First-principles data

* PbCdSnTe<sub>3</sub> in P3m1, No. 156: MS1 near-Fermi-level density of states (DOS, window half-width ≈ 0.2 eV) 0.066 states/eV per atom
* BaSrAgAs in F-43m, No. 216: PBEsol formation energy -0.71 eV/atom